Simulation summary

crystal & symmetry & theory & incompressibility [GPa] \\
\hline
titanium tantalum germanide (Ti$_2$TaGe$_6$) & C222 & r2SCAN meta-GGA & 139 \\